Calculations on In2Na2SeS3 (space group C2) with r2SCAN+rVV10 yield an E_f of -1.03 eV per atom.
With DFT (r2SCAN), we obtain for GaCaGe3 (space group P21/m) an E_f of -0.27 eV per atom.
With r2SCAN+rVV10, we obtain for NH4Au(SCN)2 (space group C2/c) an E_f of -0.05 eV per atom.
Calculations on PtMnCaGe2 (space group I-4m2) with DFT (r2SCAN) yield an E_f of -0.70 eV per atom.
With r2SCAN+U+rVV10, we obtain for Tl2HgVCl6 (space group I4/m) an E_f of -1.17 eV per atom.
With DFT (r2SCAN), we obtain for AgPdY4 (space group F-43m) an E_f of -0.43 eV per atom.
With r2SCAN+rVV10, we obtain for Ca3AsP (space group C2/c) an E_f of -1.25 eV per atom.
With r2SCAN+rVV10, we obtain for SnRb4GeTe6 (space group P1) an E_f of -0.79 eV per atom.